DFT results

1. Sc2CoAs [Amm2, No. 38], +2.4% (010) biaxial strain, out-of-plane dimension fixed: mBEEF near-Fermi-level density of states (DOS, window half-width ≈ 0.2 eV) 0.594 states/eV per atom, average Fermi velocity 1.979 10⁵ m/s
2. CoNi7 [Fm-3m, No. 225]: optB86b-vdW (remark: doubtful: it includes the strain energy of another functional's geometry) ΔHf 0.01 eV per atom
3. C18H8B2N4O4 [P-1]: optB86b-vdW (remark: doubtful) effective mass of electrons 2.54 m_e
4. Mn2STe [Pmc21, No. 26]: DFT (PBEsol) volume 25.4 A^3/atom
5. Mo2IrO6 [P-3m1, No. 164], at 10 GPa: CHGNet 0.3.0 (machine-learned potential) (remark: not the ground state) volume 10.1 A^3/atom
6. Pt4Si [P4/nmm, No. 129]: MACE-MPA-0 (machine-learned potential) Voigt–Reuss–Hill shear modulus 60.46 GPa, E_Hill 166.0 GPa, C11 289.9 GPa, C12 202.2 GPa, C13 174.2 GPa, C33 281.9 GPa
7. Ag3CuF8 [R-3m]: vdW-DF2 (remark: without LO-TO splitting) maximum zone-center phonon frequency (no LO-TO splitting) 428 cm^-1
8. PdTeO3 [P21/m, No. 11], -1% (001) biaxial strain: r2SCAN+rVV10 volume 14.9 A^3/atom
9. Li4Ag [I4/m]: r2SCAN meta-GGA ΔHf -0.10 eV per atom
10. ScSnIO6 [P312, No. 149]: MS-B86bl optical absorption threshold at 10 per micron 1.993 eV, R(589 nm) 26.70 %, real refractive index (589 nm) 2.981, extinction coefficient at 589 nm 0.647, real refractive index (193 nm) 2.033, extinction coefficient at 193 nm 1.990
11. Cu2HgSiS2TeSe [P1, No. 1], -3% (001) biaxial strain: r2SCAN meta-GGA volume 21.6 A^3/atom
12. Ag7Zr6F31 [R-3, No. 148], ε_[11-20] = -1%, uniaxial: r2SCAN meta-GGA effective mass of electrons 0.76 m_e